Computed values

crystal  space group  functional  result
CsCl-type YbZn  -  PBEsol  mean linear thermal expansion coefficient at room temperature (full QHA, PBEsol) 18.1 ×10⁻⁶ K⁻¹; magnitude ratio of negative to positive mode contributions to the CTE at room temperature (PBEsol) 1 %; magnitude of the PBEsol isochoric thermal pressure coefficient γ_V at room temperature 2.47 MPa/K
SrPd3Ga2  No. 191  r2SCAN  cell volume per atom 18.5 Å³/atom
W4Ir  No. 87  r2SCAN  magnetic moment 0.00 μB/atom
LiSb2O3I  No. 150  r2SCAN+rVV10  magnetic moment 0.00 μB/atom